monoclinic copper(II) tetracyanidoborate (C2/m, monoclinic), 2D slab, 1-layer-thick film; r2SCAN+D3(BJ); mean nearest-neighbor separation: 1.237 Å; vertical distance between the top and bottom atoms: 9.821 Å; lattice parameter along the a axis: 7.161 Å; unit-cell parameter b: 13.20 Å
Pd5Te (Cmmm); HSE06; electronic density of states near the Fermi level (within about 0.4 eV): 0.486 states/eV per atom
Pb8Sn2SeS5Te4 (Amm2); r2SCAN; direction-averaged hole mass mh (harmonic mean): 0.211 m_0
orthorhombic ordered RbCl0.2I0.8 (Immm, orthorhombic), (100) slab, 10.0 Å slab; r2SCAN; IP: 5.55 eV
orthorhombic RbPS3 (Immm, orthorhombic), (110) slab, 16.1 Å slab; LDA (remark: doubtful: it includes the strain energy of another functional's geometry); surface formation energy: 0.12 J/m^2
TbGa2 (P6/mmm); PBEsol+U+SOC; net magnetic moment μ: 2.06 Bohr magnetons per atom
bixbyite lanthanum(III) oxide; AM05 (remark: doubtful: it includes the strain energy of another functional's geometry); formation enthalpy: -3.44 eV atom⁻¹; vs lab value: La2O3 (P-3m1): formation enthalpy -1797 kJ/mol
rhombohedral MgY2GeO6 (R-3, rhombohedral), Ge_Mg^× center, pure-element reservoirs, 40-atom supercell; r2SCAN; ΔEf: 5.99 eV
orthorhombic ScSe5 (Cmcm, orthorhombic); TASK (remark: doubtful); electronic density of states near the Fermi level (within about 0.4 eV): 0.333 states/eV per atom
hexagonal Zr3AlN2 (P6_3/mmc, hexagonal), C_N center, sublattice concentration 1/12; r2SCAN; ΔE_sub: 1.67 eV
rhombohedral uranium oxide tetrafluoride (R3m, rhombohedral), V_O^× center, 36-atom simulation cell; PBEsol; net spin magnetisation per cell: 2 μ_B
rhombohedral Sb2Se2Te (R-3m, rhombohedral), Ru_Sb center, sublattice concentration 1/14; r2SCAN+rVV10; lattice parameter along the a axis: 4.086 Å; lattice constant c: 29.35 Å; average distance from the impurity site to the 6 nearest atoms: 2.622 Å; change in average atomic volume: -2.870 %
monoclinic FeAl2Cd4 (C2/m, monoclinic); r2SCAN; calculated E_gap: 0.00 eV
monoclinic silicon(IV) sulfide (P2_1/c, monoclinic), Zn_Si center, sublattice concentration 1/12; r2SCAN+rVV10; net spin magnetisation per cell: 2 μ_B; maximum local spin moment: 0.232 μ_B
Nb2IrPd, (110) surface slab, about 8 Å thick, with vanadium in place of the outermost niobium; PBEsol; electronic density of states near the Fermi level (within about 0.2 eV): 1.007 states/eV per atom
orthorhombic strontium metasilicate (Pna2_1, orthorhombic), (010) slab, 22.5 Å slab; PBEsol; surface formation energy: 0.59 J/m^2
trigonal TiMo3Si2C6 (P3m1, trigonal), Zr_Ti center, sublattice concentration 1/4; r2SCAN; ΔE_sub: 0.55 eV
monoclinic Y4CuSeS2 (P2/m, monoclinic), Sc_Y center (next to 2 Cu, 3 S and 1 Se), sublattice concentration 1/16; r2SCAN; electronic density of states near the Fermi level (within about 0.4 eV): 0.505 states/eV per atom
La3ScO6 (R-3), neutral Sc vacancy (site 2 of 2), 40-atom cell, from the pure elements; HSE06 (remark: doubtful: it includes the strain energy of another functional's geometry); ΔEf: 16.02 eV
tetragonal gadolinium oxide chloride (P4/nmm, tetragonal), (100) slab, 9.7 Å slab; PBEsol; net magnetic moment μ: 2.33 Bohr magnetons per atom
rhombohedral Ti5Ru2C3 (R-3m, rhombohedral), V_C^× center (site 1 of 2), pure-element reservoirs, 40-atom supercell; r2SCAN; ΔEf: 1.87 eV
wurtzite magnesium telluride (P6_3mc, hexagonal), Hf_Mg center, sublattice concentration 1/18; r2SCAN+D3(BJ); ΔE_sub: 3.00 eV
Heusler FeCo2Ge (Fm-3m), Ti substituting for Ge, 1 in 8; r2SCAN (remark: doubtful); electronic density of states near the Fermi level (within about 0.4 eV): 0.314 states/eV per atom; spin polarisation in the vicinity of the Fermi level: 0.33 %
LiTaO3 (Cmcm), (010) surface, 7.5 Å film; SCAN (remark: doubtful: it includes the strain energy of another functional's geometry); surface formation energy: 3.34 J/m^2
cubic Sc6Al2CN (Fm-3m, cubic); PBEsol; electronic density of states near the Fermi level (within about 0.4 eV): 0.361 states/eV per atom
Ga8P5As3 (R3m), neutral As-on-Ga antisite (site 2 of 8), 48-atom cell, from the pure elements; r2SCAN+D4 (remark: doubtful: it includes the strain energy of another functional's geometry); ΔEf: 2.67 eV
ThSi2-type yttrium disilicide, Cd_Y center, sublattice concentration 1/18; PET-OMat-S (machine-learned potential); ΔE_sub: 3.60 eV
PtPdSe4 (C2/m), sheet, 2 layers; r2SCAN+D3(BJ); cleaving energy: 0.57 J/m^2
orthorhombic ordered AlP0.4Sb0.6 (Imm2, orthorhombic); HSE06; calculated E_gap: 1.02 eV
trigonal ordered In0.25Al0.75P0.25As0.75 (P3m1, trigonal), (11-20) slab, 4.0 Å slab; CHGNet 0.3.0+D3(BJ) (machine-learned potential); surface formation energy: 0.59 J/m^2
PtAuGa2 (Pmc21); r2SCAN+SOC (remark: doubtful: it includes the strain energy of another functional's geometry); formation enthalpy: -0.48 eV atom⁻¹
YCuAl (P-62m), neutral Cu vacancy (next to 6 Al and 3 Y), 27-atom cell, from the pure elements; PET-OMAD-S (machine-learned potential); ΔEf: 1.46 eV